Computed values

## VCr2Pt8 (Immm), (001) surface, 11.5 Å film
PBEsol results
specific surface energy: 2.3 J m-2

## AsS2 (P21)
DD-PBE0 results
theoretical largest E_g near the Fermi energy: 2.083 eV
theoretical highest occupied to lowest unoccupied eigenvalue gap: 2.083 eV

## TiNbWAl9 (Cm, no. 8)
r2SCAN results
electronic DOS in a window of about ±0.4 eV centered on the Fermi energy: 0.214 states/eV per atom

## V3Fe (Pm-3n, no. 223), Fe-site Mn, 1 in 8
OFR2 results
electronic DOS in a window of about ±0.4 eV centered on the Fermi energy: 0.863 states/eV per atom

## Ti2Sn, (10-10) surface slab, about 8 Å thick, with Ga for the outermost Sn
PBEsol results
work function φ: 3.9 eV

## Rb2Cd2SSe2 (C2/m), (110) surface, 12.2 Å film
AM05 results
ionization energy: 3.8 eV

## ZrNiCuZn (F-43m, no. 216), Ni-site Pt, 1 in 8
HSE06 results
energy of substitution: -1.4 eV

## D0a NbNi3, (001)-oriented surface, 13.5 Å film
LDA results
electronic DOS in a window of about ±0.2 eV centered on the Fermi energy: 0.670 states/eV per atom